DFT results

1. initially bare α-MoO3(010), after replacing 1.5 O per nm² by S, 1.29 nm² cell: r²SCAN+rVV10 (remark: the slab may be too thin) mean Bader charge before modification of surface Mo bonded to 1 S of the added atoms 2.80 e, avg. Bader partial charge, surface Mo carrying 1 added S, after modification 2.46 e, initial mean bond distance to back-bonded O neighbours, intact bonds, for surface Mo that takes up 1 added S 1.952 Å, average length of the unbroken Mo–O back bonds after surface modification, for surface Mo atoms with 1 added S attached 1.951 Å
2. fluorinated α-Al2O3(0001) with 15.3 μ-F per nm², after adsorbing 5.8 HF/nm², 1.37 nm² cell: r²SCAN+rVV10 (remark: a rebuilt layer, which a real surface needn't reach) initial mean Bader charge on lifted surface O with 3 bonds to added H -1.73 e, mean Bader charge on the modified surface, lifted O bonded to 3 added H -1.21 e
3. Cl-covered In0.5Ga0.5As(110) at a coverage of 2.7 Cl atoms/nm², starting from the clean surface, 1.46 nm² cell: r²SCAN+rVV10 (remark: a rebuilt layer, which a real surface needn't reach; the alloy is an ordered stand-in) initial mean Bader charge on lifted surface In with 2 bonds to added Cl 0.74 e, mean Bader charge on the modified surface, lifted In bonded to 2 added Cl 1.18 e, mean interatomic distance r(In–As) in the unmodified structure for back bonds that remain intact when surface In binds 2 added Cl and is lifted 2.603 Å, In–As bond length following modification, averaged over the intact back bonds of raised surface In bonded to 2 added Cl 2.652 Å
4. Si(100) slab with S surface coverage of 10.2 atoms per square nanometre, built from the bare p(2×2) surface with buckled dimers, 1.18 nm² cell: r²SCAN+rVV10 (remark: a rebuilt layer, which a real surface needn't reach) mean Bader charge before modification of surface Si bonded to 1 S of the added atoms 0.02 e, mean d(Si–Si) of intact back bonds, pre-modification, surface Si receiving 1 added S 2.369 Å, mean Si–Si back-bond length after modification, intact back bonds of surface Si bonded to 1 added S 2.363 Å